First-principles data

According to transition-state theory on r2SCAN+rVV10, the reaction N-H* + Ru(EtCp)(dmpd) → N-Ru(EtCp)* + Hdmpd (Ru(EtCp)(dmpd) = (2,4-dimethylpentadienyl)(ethylcyclopentadienyl)ruthenium) at a full inhibitor layer of acetic acid (bound by AcOH + NH2* → C2H3O2* + NH3; 4.3 per nm²) on amorphous Si₃N₄ with 4.3 NH₂ and 4.3 NH per 100 Å² of surface (1.16 nm² cell, gas at 10 Pa) (remark: not checked against measurements; its edge-sharing tetrahedra may be unusually reactive; one patch of a glass that a learned potential made; the slab has a lower form; with estimated vibrations) has a Arrhenius activation energy of desorption of the gaseous product (250 °C) of 1.00 eV, a log10 of the prefactor of desorption of the gaseous product in s⁻¹ (250 °C) of 20.1 and a log10 of the rate constant of desorption of the gaseous product in s⁻¹ (250 °C) of 10.4.

At the transition-state theory on HSE06-D3(BJ)//r2SCAN+rVV10 level, the reaction O-H* + MoCl5 → O-MoCl4* + HCl at a full inhibitor layer of butylphosphonic acid (bound by BuPO3H2 + OH* → PC4H10O3* + H2O; 3.3 per nm²), less one molecule per cell, on a-HfO₂ with a surface OH coverage of 6.7 per nm² (1.19 nm² cell, gas at 10 Pa) (remark: not checked against measurements; a product has no bond to the surface, and might desorb; one patch of a glass that a learned potential made; the separated products may be too high; with estimated vibrations) shows a Arrhenius activation energy of desorption of the gaseous product (400 °C) of 0.64 eV and a log10 of the rate constant of desorption of the gaseous product in s⁻¹ (400 °C) of 12.0.

At the transition-state theory on ωB97M-V//r2SCAN+rVV10 level, the reaction O-H* + HfCp2Me2 → O-Hf(C5H5)2Me* + CH4 (HfCp2Me2 = bis(cyclopentadienyl)dimethylhafnium) on methylated amorphous SiO2 (a model of SiOCH), with 2.8 Si-CH3 and 1.4 OH per nm² (1.45 nm² cell, gas at 10 Pa) (remark: not checked against measurements; one patch of a glass that a learned potential made; the slab may have a lower form) shows a Arrhenius activation energy of desorption of the gaseous product (250 °C) of 0.07 eV and a log10 of the rate constant of desorption of the gaseous product in s⁻¹ (250 °C) of 11.8.